Relaxed structures from a DFT study of randomly placed Sb atoms on Mo sites in Mo (Im-3m); 12.0 per 100 lattice sites

They can include metastable forms, forms that only their symmetry keeps from distorting, and reference structures, such as a clean host or a free molecule. Many lattices were held, and may come from another functional. Learned potentials proposed many of the starting structures, and made any amorphous part.

A periodic cell (176 Mo and 24 Sb atoms), relaxed in PBEsol with the lattice free:
200
Lattice="-3.1726 -6.3074 -12.6448 3.1742 -12.6077 6.3186 -14.1957 -1.5656 4.716" pbc="T T T"
Mo -3.202 -6.318 -12.596
Mo -4.764 -7.862 -11.076
Mo -3.248 -9.498 -9.521
Mo -6.34 -9.434 -9.469
Mo -6.36 -6.282 -9.485
Mo -3.305 -6.302 -9.454
Sb -1.643 -14.305 -7.976
Mo -7.802 -11.018 -7.905
Mo -4.745 -11.024 -7.891
Mo -1.609 -10.996 -7.933
Mo -14.153 -7.924 -7.91
Mo -4.772 -7.891 -7.941
Sb -1.68 -7.941 -7.948
Mo -11.079 -7.817 -7.943
Mo -7.847 -7.828 -7.946
Mo -4.781 -4.728 -7.917
Mo -15.769 -9.439 -6.352
Sb -9.462 -9.434 -6.352
Mo -6.348 -6.296 -6.35
Mo -6.354 -15.814 -6.274
Sb -12.639 -12.597 -6.295
Mo -9.458 -12.592 -6.321
Mo -6.341 -12.559 -6.284
Mo -3.21 -12.576 -6.282
Mo -3.263 -9.493 -6.303
Mo -12.611 -9.448 -6.334
Mo -6.344 -9.445 -6.315
Mo -12.625 -6.325 -6.346
Mo -9.496 -6.308 -6.34
Mo -3.257 -6.25 -6.325
Mo -3.215 -15.828 -6.245
Mo -14.233 -11.006 -4.775
Mo -1.64 -10.992 -4.756
Mo -14.139 -7.883 -4.757
Mo -4.766 -7.921 -4.811
Mo -1.541 -7.911 -4.803
Mo -7.864 -4.769 -4.801
Mo -4.795 -4.708 -4.816
Mo -1.612 -4.597 -4.771
Mo -7.774 -17.377 -4.719
Mo -4.692 -17.344 -4.725
Mo -1.589 -17.325 -4.718
Mo -14.226 -14.197 -4.732
Mo -4.74 -14.184 -4.738
Mo -1.639 -14.212 -4.748
Mo -11.033 -14.14 -4.697
Mo -7.81 -14.124 -4.73
Mo -11.019 -10.996 -4.669
Mo -7.842 -11.04 -4.712
Mo -4.74 -11.037 -4.744
Mo -7.852 -7.851 -4.706
Mo -11.067 -7.838 -4.735
Mo -9.444 -18.952 -3.167
Mo -6.31 -18.924 -3.188
Mo -12.512 -15.752 -3.183
Mo -12.537 -12.561 -3.225
Mo -9.406 -12.6 -3.151
Mo -6.283 -12.595 -3.161
Mo -6.3 -9.461 -3.157
Mo -3.169 -9.455 -3.185
Mo -12.571 -9.436 -3.187
Mo -9.433 -9.438 -3.193
Mo -9.421 -6.299 -3.16
Mo -6.309 -6.3 -3.177
Sb -3.166 -6.298 -3.246
Mo -15.835 -6.22 -3.244
Mo -12.547 -6.22 -3.219
Mo -6.328 -3.17 -3.162
Mo -3.208 -3.193 -3.196
Sb -9.419 -15.778 -3.115
Mo -6.295 -15.754 -3.137
Mo -3.188 -15.757 -3.144
Mo -0.064 -15.691 -3.118
Mo -3.18 -12.58 -3.14
Sb -0.002 -12.602 -3.148
Mo -0.066 -9.493 -3.135
Mo -14.229 -17.309 -1.58
Mo -4.715 -17.331 -1.594
Mo -4.731 -14.185 -1.617
Mo -1.652 -14.244 -1.584
Sb -14.128 -14.117 -1.614
Mo -11.038 -14.149 -1.559
Mo -7.827 -14.133 -1.555
Mo -14.215 -11.125 -1.634
Mo -10.936 -11.094 -1.641
Mo -7.848 -11.028 -1.596
Mo -4.74 -11.046 -1.61
Mo -1.641 -10.983 -1.598
Mo -10.953 -7.854 -1.644
Mo -7.878 -7.895 -1.606
Mo -4.778 -7.939 -1.607
Mo -1.544 -7.894 -1.596
Sb -14.184 -7.667 -1.624
Mo -11.066 -4.752 -1.578
Mo -7.857 -4.791 -1.579
Mo -14.21 -4.674 -1.607
Mo -4.791 -4.678 -1.607
Mo -1.526 -4.66 -1.561
Sb -1.582 -1.592 -1.57
Mo -7.808 -17.365 -1.543
Mo -10.998 -17.343 -1.526
Sb -12.541 -9.572 -0.073
Mo -9.411 -9.467 -0.07
Sb -12.634 -18.904 0.049
Mo -12.539 -15.781 0.002
Mo -9.421 -15.759 -0.023
Mo -6.273 -15.771 -0.022
Mo -3.157 -15.775 -0.029
Mo -0.023 -15.729 -0.015
Mo -12.52 -12.56 -0.017
Mo -9.419 -12.606 -0.006
Mo -6.304 -12.6 -0.036
Mo -3.186 -12.599 -0.01
Mo -6.315 -9.47 -0.031
Mo -3.179 -9.463 -0.04
Mo -0.076 -9.459 0.026
Mo -9.44 -6.292 -0.016
Mo -6.306 -6.316 -0.031
Sb -3.189 -6.289 0.047
Mo -0.086 -6.264 0.015
Mo -12.581 -6.195 0.008
Mo -9.446 -3.163 -0.014
Mo -6.313 -3.15 0.002
Mo -3.208 -3.162 0.048
Sb -0.013 -12.599 0.061
Mo 0.007 -3.191 0.056
Mo -7.899 -17.364 1.539
Mo -7.92 -14.157 1.529
Mo -4.738 -14.18 1.454
Mo -7.861 -11.053 1.533
Mo -4.762 -11.015 1.495
Mo -7.876 -7.955 1.473
Mo -11.099 -7.885 1.461
Mo -14.289 -7.82 1.524
Mo -14.163 -4.732 1.536
Mo -11.093 -4.678 1.512
Mo -7.9 -4.679 1.484
Mo -10.995 -17.283 1.603
Mo -1.57 -14.272 1.584
Mo -11.021 -14.196 1.553
Mo 1.636 -14.196 1.614
Mo -10.933 -11.095 1.561
Mo -1.595 -10.966 1.574
Mo -4.74 -7.971 1.572
Mo -1.541 -7.902 1.586
Mo -1.538 -4.683 1.62
Mo -4.738 -4.612 1.577
Mo -7.831 -1.617 1.624
Mo -4.728 -1.552 1.591
Sb -6.28 -15.761 3.135
Mo -9.425 -15.746 3.108
Mo -12.569 -12.595 3.135
Mo -9.374 -12.636 3.112
Mo -6.285 -12.583 3.109
Sb -3.151 -12.618 3.145
Mo -0.027 -12.624 3.14
Mo -6.314 -9.467 3.122
Mo -3.201 -9.509 3.109
Mo -0.053 -9.541 3.103
Sb -12.705 -9.37 3.126
Mo -9.411 -9.44 3.095
Mo -12.624 -6.258 3.146
Sb -9.541 -6.318 3.063
Sb -6.27 -6.292 3.133
Mo -3.183 -6.272 3.117
Mo -0.036 -6.267 3.096
Mo -9.483 -3.164 3.147
Mo -12.532 -15.783 3.175
Mo -12.636 -3.152 3.154
Mo -6.315 -3.136 3.158
Mo -11.022 -14.208 4.699
Mo -7.955 -14.21 4.71
Mo -7.909 -11.043 4.651
Mo -4.731 -11.01 4.694
Mo -7.924 -7.891 4.66
Sb -1.645 -7.897 4.737
Mo -4.627 -7.849 4.722
Mo -11.127 -4.671 4.707
Mo -7.923 -4.649 4.69
Mo -4.638 -14.259 4.777
Mo -1.521 -14.194 4.793
Sb -10.94 -11.096 4.775
Mo 1.588 -11.053 4.782
Mo -1.536 -11.01 4.772
Mo -11.116 -7.883 4.767
Sb -6.283 -9.371 6.244
Mo -9.44 -15.742 6.282
Sb -6.279 -12.677 6.31
Mo -9.375 -12.649 6.347
Mo -3.135 -12.621 6.335
Mo -9.387 -9.446 6.337
Mo -12.626 -6.276 6.305
Mo -12.578 -12.605 6.374
Mo -0.05 -12.6 6.361
Mo -12.602 -9.415 6.351
Mo -11.046 -14.185 7.806
Mo -11.039 -11.038 7.794
Mo -7.86 -10.98 7.835
Mo -7.859 -14.29 7.894
Sb -9.422 -12.596 9.416

A periodic cell (176 Mo and 24 Sb atoms), relaxed in PBEsol with the lattice free:
200
Lattice="-0.0016 -6.3077 -12.6246 -12.6318 -6.3216 3.1615 -6.3238 12.654 -6.3325" pbc="T T T"
Sb -7.882 4.761 -17.363
Mo -15.8 0.016 -15.788
Mo -3.185 0.009 -15.784
Mo -6.254 3.143 -15.759
Mo -12.638 3.154 -15.798
Mo -6.277 6.374 -15.78
Mo -12.678 0.037 -15.702
Mo -9.475 0.051 -15.733
Mo -9.512 3.161 -15.733
Mo -7.885 4.746 -14.293
Mo -11.081 -1.568 -14.188
Mo -17.409 -1.528 -14.245
Mo -14.221 -1.518 -14.222
Mo -7.943 -1.529 -14.183
Mo -4.704 -1.527 -14.199
Mo -7.857 1.546 -14.226
Mo -17.406 1.559 -14.178
Mo -14.185 1.563 -14.164
Mo -11.096 1.57 -14.243
Mo -4.775 1.556 -14.189
Mo -11.102 4.769 -14.23
Mo -3.11 -3.15 -12.658
Mo -6.322 -3.118 -12.694
Mo -6.315 0.03 -12.66
Mo -3.192 -0.039 -12.662
Mo -12.65 3.138 -12.657
Mo -9.518 -6.256 -12.6
Mo -12.717 -6.22 -12.558
Sb -15.813 -3.145 -12.621
Mo -12.69 -3.119 -12.618
Mo -9.543 -3.117 -12.626
Mo -15.786 0.013 -12.639
Mo -12.65 0.01 -12.618
Mo -9.475 0.036 -12.649
Mo -15.793 3.158 -12.643
Sb -9.47 3.165 -12.641
Mo -6.322 3.174 -12.629
Mo -9.405 6.267 -12.586
Sb -6.303 6.35 -12.636
Mo -4.741 -1.526 -11.155
Mo -8.036 -4.775 -11.128
Mo -4.656 -4.754 -11.122
Mo -11.129 -4.745 -11.089
Mo -1.562 -4.723 -11.075
Mo -1.599 -1.629 -11.078
Mo -11.111 -1.53 -11.114
Mo -7.945 -1.483 -11.145
Mo -17.346 1.647 -11.095
Mo -14.232 1.586 -11.073
Mo -7.828 1.562 -11.053
Mo -4.72 1.598 -11.081
Mo -14.252 4.707 -11.077
Mo -14.234 -7.892 -11.033
Mo -11.125 -7.854 -11.008
Mo -7.865 -7.924 -10.988
Mo -4.694 -7.929 -11.018
Mo -14.209 -4.756 -11.003
Mo -17.355 -1.545 -11.038
Mo -14.195 -1.526 -11.016
Mo -11.098 1.549 -11.037
Mo -11.093 4.747 -11.041
Mo -7.846 4.73 -11.004
Mo -4.693 4.731 -11.019
Mo -7.892 7.956 -11.023
Sb -6.392 -3.19 -9.722
Mo -3.127 -3.197 -9.568
Mo -6.31 0.1 -9.557
Mo -12.662 3.11 -9.57
Mo -12.624 -9.468 -9.466
Mo -12.619 -6.365 -9.517
Mo -6.344 -6.396 -9.49
Mo -3.152 -6.324 -9.48
Mo -15.848 -3.162 -9.512
Mo -12.575 -3.153 -9.509
Sb -9.537 -3.114 -9.485
Mo -9.485 0.004 -9.494
Mo -3.217 -0.013 -9.474
Mo -15.85 0.054 -9.514
Mo -12.625 0.056 -9.523
Mo -15.829 3.142 -9.532
Mo -9.415 3.1 -9.546
Mo -6.307 3.208 -9.475
Mo -12.651 6.308 -9.539
Mo -9.405 6.351 -9.531
Mo -6.278 6.354 -9.489
Mo -6.332 9.519 -9.484
Sb -9.473 -9.488 -9.39
Mo -9.496 -6.325 -9.444
Mo -18.903 3.145 -9.437
Mo -3.203 3.203 -9.444
Mo -7.954 1.681 -7.965
Mo -4.684 1.746 -7.969
Sb -11.023 4.674 -8.018
Mo -7.772 8.005 -7.956
Sb -14.212 -4.795 -7.873
Mo -11.078 -4.768 -7.866
Mo -7.916 -4.763 -7.875
Mo -1.578 -4.7 -7.922
Sb -1.529 -1.595 -7.894
Sb -14.214 -1.5 -7.903
Mo -11.119 -1.51 -7.888
Mo -7.875 -1.489 -7.895
Mo -17.337 1.642 -7.856
Mo -14.227 1.613 -7.907
Mo -11.082 1.608 -7.91
Mo -17.389 4.74 -7.896
Sb -14.288 4.724 -7.897
Mo -7.828 4.767 -7.946
Mo -4.734 4.796 -7.904
Mo -10.959 7.865 -7.889
Mo -11.096 -7.875 -7.85
Mo -7.872 -7.867 -7.816
Sb -4.677 -4.837 -7.806
Sb -4.714 -1.588 -7.847
Mo -12.602 -9.516 -6.36
Mo -9.519 -3.187 -6.388
Mo -9.574 0.072 -6.408
Mo -6.263 9.502 -6.369
Mo -6.338 -6.411 -6.293
Mo -12.554 -6.337 -6.308
Mo -9.463 -6.342 -6.318
Mo -12.612 -3.133 -6.261
Mo -12.607 0.046 -6.279
Mo -15.809 0.062 -6.268
Sb -6.288 0.318 -6.345
Mo -12.691 3.09 -6.306
Mo -9.463 3.1 -6.344
Mo -15.873 3.16 -6.258
Mo -3.131 3.215 -6.318
Mo -6.288 3.256 -6.341
Mo -15.849 6.33 -6.273
Mo -12.711 6.369 -6.259
Mo -6.29 6.361 -6.344
Sb -9.269 6.503 -6.304
Mo -9.511 9.493 -6.343
Mo -3.094 -3.193 -6.21
Mo -3.104 0.095 -6.238
Mo -6.336 -3.245 -6.14
Mo -7.878 -4.904 -4.776
Mo -11.101 -4.822 -4.803
Mo -14.238 -1.551 -4.754
Mo -11.101 -1.534 -4.8
Sb -7.975 -1.44 -4.834
Mo -4.683 4.797 -4.792
Mo -4.751 7.882 -4.798
Mo -11.054 -7.921 -4.729
Mo -4.664 -4.822 -4.735
Mo -14.195 -4.71 -4.718
Mo -1.554 -1.567 -4.707
Mo -4.672 -1.505 -4.705
Mo -17.351 1.614 -4.738
Mo -14.245 1.605 -4.743
Mo -11.111 1.615 -4.733
Mo -8.007 1.649 -4.732
Mo -4.605 1.664 -4.726
Mo -17.367 4.74 -4.742
Mo -14.237 4.73 -4.715
Sb -11.136 4.705 -4.65
Mo -7.896 4.813 -4.742
Mo -14.15 7.82 -4.713
Mo -11.057 7.929 -4.725
Mo -7.808 8.031 -4.67
Mo -9.526 -6.349 -3.19
Sb -9.542 -3.364 -3.201
Mo -12.682 -3.156 -3.17
Mo -15.828 0.017 -3.159
Mo -12.757 0.095 -3.218
Mo -9.549 0.099 -3.171
Mo -15.8 3.173 -3.157
Sb -6.326 3.185 -3.166
Mo -3.145 3.184 -3.167
Mo -6.325 6.31 -3.16
Mo -12.625 -6.301 -3.096
Sb -6.208 -3.258 -3.102
Mo -3.136 -3.145 -3.146
Mo -3.116 0.013 -3.142
Mo -6.271 0.106 -3.097
Mo -12.7 3.132 -3.092
Mo -9.483 3.165 -3.096
Mo -14.198 -4.728 -1.572
Mo -14.229 -1.572 -1.606
Mo -7.876 -1.615 -1.641
Mo -4.648 -1.585 -1.573
Mo -1.546 -1.555 -1.608
Sb -11.242 -1.414 -1.592
Mo -14.218 1.567 -1.6
Mo -11.095 1.603 -1.58
Mo -8.012 1.6 -1.585
Mo -4.634 1.594 -1.581
Mo -1.575 1.594 -1.6
Mo -11.124 -4.864 -1.534
Mo -7.851 -4.87 -1.529
Mo -12.642 -6.33 0.026
Mo -12.711 -3.155 0.03
Sb -9.41 -3.241 0.035
Mo -6.292 -3.189 0.031
Sb -6.345 -0.023 -0.018
Mo -3.164 0.013 -0.041
Mo -11.116 -4.811 1.605
Mo -12.613 -6.282 3.13

A periodic cell (176 Mo and 24 Sb atoms), relaxed in PBEsol with the lattice free:
200
Lattice="0.0232 12.6339 6.3367 0.0277 6.3109 -12.661 -15.7993 -0.037 0.0162" pbc="T T T"
Mo -3.079 6.391 -12.592
Sb -8.054 7.671 -11.102
Mo -11.004 7.838 -11.123
Mo -4.635 7.863 -11.088
Mo -1.574 7.915 -11.055
Sb -14.291 7.926 -10.999
Mo -12.665 6.243 -9.461
Mo -3.134 6.328 -9.453
Mo -0.042 6.319 -9.463
Mo -9.455 9.431 -9.52
Mo -3.129 9.447 -9.517
Mo -12.616 9.476 -9.51
Sb -6.305 9.465 -9.458
Mo -0.056 9.533 -9.457
Mo -9.511 6.182 -9.443
Mo -6.284 6.257 -9.422
Mo -11.012 10.842 -7.983
Mo -14.25 10.928 -7.998
Mo -11.058 4.712 -7.892
Mo -7.871 4.702 -7.87
Mo -14.165 4.764 -7.933
Mo -4.738 4.762 -7.893
Mo -1.592 4.792 -7.927
Sb -11.04 7.844 -7.888
Mo -4.698 7.842 -7.858
Mo -14.189 7.851 -7.891
Mo -1.549 7.908 -7.909
Mo -1.556 11.034 -7.917
Sb -1.526 14.045 -7.929
Mo -14.125 14.142 -7.937
Mo -11.031 14.178 -7.939
Mo -4.678 14.271 -7.866
Mo -7.911 7.823 -7.794
Mo -7.913 10.987 -7.814
Sb -4.603 11.177 -7.79
Sb -7.746 14.231 -7.821
Sb -12.593 12.401 -6.5
Mo -3.082 3.203 -6.376
Mo -15.731 6.267 -6.358
Mo -15.709 9.463 -6.373
Mo -12.627 15.859 -6.37
Sb -15.755 3.136 -6.333
Mo -12.676 3.162 -6.264
Mo -9.473 3.18 -6.276
Mo -6.332 3.209 -6.34
Mo -12.641 6.271 -6.259
Mo -9.421 6.263 -6.253
Mo -6.31 6.295 -6.293
Mo -3.159 6.321 -6.346
Mo -12.643 9.44 -6.271
Mo -6.303 9.421 -6.256
Mo -9.418 9.45 -6.257
Mo -3.111 9.493 -6.288
Mo -9.381 12.536 -6.291
Mo 0.028 12.525 -6.294
Mo -9.384 15.844 -6.314
Mo 0.018 15.825 -6.311
Mo -6.281 18.918 -6.298
Mo -6.259 12.606 -6.153
Mo -6.224 15.811 -6.192
Mo -3.088 12.657 -6.138
Sb -3.058 15.766 -6.047
Mo -7.916 4.743 -4.756
Mo -4.79 4.688 -4.798
Mo -1.519 4.73 -4.761
Sb -1.446 7.984 -4.796
Sb -10.91 14.249 -4.754
Mo -14.144 4.734 -4.705
Mo -11.041 4.705 -4.73
Mo -14.177 7.864 -4.73
Mo -11.044 7.856 -4.728
Mo -7.887 7.882 -4.725
Mo -4.781 7.862 -4.746
Mo -14.202 10.973 -4.714
Mo -10.988 10.968 -4.728
Mo -7.857 11.026 -4.689
Mo -4.718 11.027 -4.692
Mo -1.54 11.038 -4.708
Sb -14.27 14.21 -4.664
Mo -7.832 14.2 -4.695
Mo -14.189 17.288 -4.717
Mo -11 17.278 -4.722
Mo -7.856 17.33 -4.681
Mo -1.489 14.138 -4.57
Mo -4.739 14.154 -4.584
Mo -4.728 17.401 -4.601
Mo -1.487 17.451 -4.644
Mo -12.625 3.145 -3.166
Mo -9.52 3.152 -3.168
Mo -6.369 3.193 -3.18
Sb -3.115 6.185 -3.181
Mo -6.403 6.276 -3.188
Mo -9.479 9.43 -3.154
Mo -6.39 9.517 -3.173
Mo -15.753 3.093 -3.148
Mo -3.075 3.196 -3.131
Mo -15.712 6.257 -3.121
Mo -12.624 6.281 -3.145
Mo -9.493 6.29 -3.149
Mo -12.599 9.401 -3.138
Mo -15.685 9.481 -3.11
Mo -3.149 9.515 -3.118
Mo -12.637 12.495 -3.089
Mo -9.366 12.541 -3.132
Mo -6.268 12.629 -3.093
Mo -3.138 12.621 -3.087
Mo 0.005 12.583 -3.067
Mo -12.593 15.791 -3.128
Mo -9.354 15.819 -3.108
Mo -6.279 15.781 -3.094
Mo -3.13 15.809 -3.092
Mo 0.018 15.858 -3.066
Mo -11.052 1.579 -1.678
Mo -7.974 4.759 -1.666
Mo -4.676 1.549 -1.638
Mo -14.245 1.597 -1.625
Mo -8.028 1.563 -1.604
Mo -1.567 1.586 -1.571
Mo -14.188 4.734 -1.582
Mo -11.071 4.708 -1.608
Mo -4.707 4.712 -1.597
Mo -14.169 7.859 -1.583
Mo -11.047 7.874 -1.607
Mo -7.92 7.89 -1.583
Sb -4.885 7.909 -1.563
Mo -1.481 7.871 -1.574
Mo -14.165 10.996 -1.58
Mo -11.036 11.003 -1.565
Mo -7.897 11.038 -1.579
Mo -4.739 11.121 -1.588
Mo -1.494 11.096 -1.591
Mo -14.139 14.137 -1.573
Mo -7.88 14.185 -1.578
Mo -1.566 14.17 -1.562
Mo -1.501 4.673 -1.535
Sb -11.022 14.185 -1.517
Mo -4.732 14.232 -1.54
Mo -12.627 3.155 -0.052
Sb -6.298 3.176 -0.127
Mo -9.518 3.127 -0.048
Mo -3.141 3.149 -0.004
Mo -0.062 3.201 -0.049
Mo -15.767 6.277 -0.007
Mo -12.641 6.285 -0.025
Mo -9.513 6.291 -0.024
Mo -6.373 6.287 0.035
Mo -3.146 6.27 0.004
Mo -12.606 9.425 -0.017
Mo -9.482 9.448 -0.01
Mo -15.721 9.466 0
Mo -15.732 12.625 0.038
Mo -9.44 12.551 0.037
Mo -6.322 12.636 -0.016
Mo -3.063 12.625 -0.017
Mo -6.406 9.498 0.051
Sb -3.053 9.581 0.098
Mo -12.625 12.554 0.059
Mo -14.232 4.679 1.545
Mo -11.124 4.655 1.488
Mo -7.912 4.778 1.488
Mo -4.683 4.768 1.537
Mo -14.143 7.8 1.509
Mo -1.514 7.827 1.54
Mo -11.077 7.889 1.521
Mo -7.879 7.891 1.521
Mo -7.974 10.979 1.534
Mo -14.116 11.065 1.529
Mo -7.985 14.275 1.541
Sb -4.61 14.285 1.532
Mo -1.577 4.742 1.564
Mo -4.734 7.9 1.614
Mo -11.042 11.002 1.57
Mo -4.783 11.082 1.641
Mo -1.478 11.174 1.589
Mo -14.153 14.159 1.626
Mo -11.047 14.175 1.571
Mo -1.533 14.22 1.634
Mo -3.146 6.285 3.048
Mo -15.727 6.229 3.1
Sb -9.546 6.208 3.093
Mo -12.617 6.258 3.093
Mo -6.211 6.379 3.144
Mo -12.62 9.436 3.131
Mo -3.098 9.413 3.098
Sb -15.688 9.485 3.087
Mo -9.5 9.456 3.13
Mo -6.281 9.451 3.118
Mo -9.504 12.61 3.134
Sb -6.505 12.642 3.112
Mo -15.745 12.619 3.192
Mo -12.603 12.614 3.162
Mo -3.013 12.678 3.185
Mo -11.001 10.947 4.665
Mo -14.188 11.026 4.715
Sb -4.659 11.056 4.744
Mo -7.927 10.993 4.784
Mo -1.54 11.098 4.801
Sb -12.565 12.536 6.254
Mo -9.557 12.522 6.251
Mo -0.009 12.631 6.303
